Simulation summary

orthorhombic ZrAsSe (Immm, orthorhombic)
functional: r2SCAN
real part of the relative permittivity at 633 nm: 7.6
imaginary part of the relative permittivity at 633 nm: 15

rhombohedral Zr$_{2}$Co$_{3}$Ge (R$\bar{3}$m, rhombohedral)
functional: r2SCAN
real part of the relative permittivity at 633 nm: -0.40
imaginary part of the relative permittivity at 633 nm: 23

PuAl3 (Pm-3m)
functional: r2SCAN
real part of the relative permittivity at 633 nm: 2.9
imaginary part of the relative permittivity at 633 nm: 23

rhombohedral ordered AgIn$_{0.5}$Ga$_{0.5}$ (R3m, rhombohedral)
functional: r2SCAN
real part of the relative permittivity at 633 nm: -23
imaginary part of the relative permittivity at 633 nm: 16

tetragonal ScMg$_{2}$Hf (P4mm, tetragonal)
functional: r2SCAN
real part of the relative permittivity at 633 nm: -3.1
imaginary part of the relative permittivity at 633 nm: 25

tetragonal Mg$_{2}$Pt$_{5}$GaB$_{2}$ (P4/mbm, tetragonal)
functional: r2SCAN
real part of the relative permittivity at 633 nm: -1.4
imaginary part of the relative permittivity at 633 nm: 19

hexagonal Hf$_{3}$AsP$_{2}$ (P6$_{3}$/mmc, hexagonal)
functional: r2SCAN
real part of the relative permittivity at 633 nm: -7.1
imaginary part of the relative permittivity at 633 nm: 13

Hf2CrIn (P4/mmm)
functional: r2SCAN
real part of the relative permittivity at 633 nm: 15
imaginary part of the relative permittivity at 633 nm: 24

monoclinic Pd$_{6}$Pt$_{2}$Al (C2/m, monoclinic)
functional: r2SCAN
real part of the relative permittivity at 633 nm: -13
imaginary part of the relative permittivity at 633 nm: 19

cubic MnNiRhGa (F$\bar{4}$3m, cubic)
functional: r2SCAN
real part of the relative permittivity at 633 nm: -0.49
imaginary part of the relative permittivity at 633 nm: 17

Sr3MgPt3 (Cmcm)
functional: r2SCAN
real part of the relative permittivity at 633 nm: -3.4
imaginary part of the relative permittivity at 633 nm: 10

rhombohedral Ti$_{3}$Pd$_{2}$In$_{2}$ (R$\bar{3}$m, rhombohedral)
functional: r2SCAN
real part of the relative permittivity at 633 nm: 2.4
imaginary part of the relative permittivity at 633 nm: 21